First-principles data

Au₅Cu₄ (space group I4/mmm)
functional: r2SCAN
calculated density: 15.26 g/cc
energy above the lowest-energy combination of other phases: 21 meV atom⁻¹
cohesive energy E_c: 3.66 eV per atom
Fermi-level density of states: 0.28 per eV per atom

C₃O₂S₂F₄ (space group P2₁/c)
functional: r2SCAN+rVV10
calculated density: 2.16 g/cc
energy above the lowest-energy combination of other phases: 178 meV atom⁻¹
cohesive energy E_c: 4.63 eV per atom

RhMoP (space group Pnma)
functional: r2SCAN+rVV10
calculated density: 9.46 g/cc
energy above the lowest-energy combination of other phases: 6 meV atom⁻¹
cohesive energy E_c: 5.78 eV per atom
Fermi-level density of states: 0.33 per eV per atom

Y6Ir5 (space group Immm)
functional: r2SCAN
calculated density: 10.05 g/cc
energy above the lowest-energy combination of other phases: 182 meV atom⁻¹
cohesive energy E_c: 6.16 eV per atom
Fermi-level density of states: 0.51 per eV per atom

Fe8O9 (space group P-1)
functional: r2SCAN+U
calculated density: 5.47 g/cc
energy above the lowest-energy combination of other phases: 46 meV atom⁻¹

AlGaCaSe₄ (space group Ama2)
functional: r2SCAN+rVV10
calculated density: 4.31 g/cc
energy above the lowest-energy combination of other phases: 9 meV atom⁻¹
cohesive energy E_c: 4.11 eV per atom

KYbSe2 (space group R-3m)
functional: r2SCAN+rVV10
calculated density: 5.48 g/cc
energy above the lowest-energy combination of other phases: -31 meV atom⁻¹
cohesive energy E_c: 3.97 eV per atom
Fermi-level density of states: 0.76 per eV per atom

AlCd₂SbSe₂ (space group P3m1)
functional: r2SCAN+rVV10
calculated density: 5.15 g/cc
energy above the lowest-energy combination of other phases: 7 meV atom⁻¹
cohesive energy E_c: 3.01 eV per atom